Calculated properties

crystal; space group; system; theory; remark; result
ordered Mg0.5Cd0.25Zn0.25Te; No. 1; Sb substitutional on Zn (site 2 of 2), 1 in 4; PBE; -; "lattice constant a 8.874 Å; lattice constant b 8.884 Å; lattice constant c 9.156 Å; mean distance from the doped site to its 4 nearest neighbours 3.080 Å; change in volume per atom 2.933 %"
IrMn3N; No. 221; Pb substitutional on Ir, 25% Pb; PBEsol; doubtful; "lattice constant a 3.752 Å; mean distance from the doped site to its 12 nearest neighbours 2.792 Å; change in volume per atom 3.223 %"
W2TaCN2; No. 8; P substitutional on N (next to 3 Ta and 3 W), 16.7% P; PBE; -; "lattice constant a 7.770 Å; lattice constant b 2.972 Å; lattice constant c 5.912 Å; mean distance from the doped site to its 6 nearest neighbours 2.353 Å; change in volume per atom 5.063 %"
Fe2MoHfSb2; No. 160; Sc substitutional on Hf, 1 in 4; PBEsol; -; "lattice constant a 4.186 Å; lattice constant c 20.38 Å; mean distance from the doped site to its 10 nearest neighbours 2.825 Å; change in volume per atom 0.135 %"